First-principles data

NiAs-type beryllium telluride (space group P6$_{3}$/mmc, No. 194)
functional: SCAN
density of states N(E) averaged over approximately E$_{F}$ ± 0.2 eV: 0.147 states/eV per atom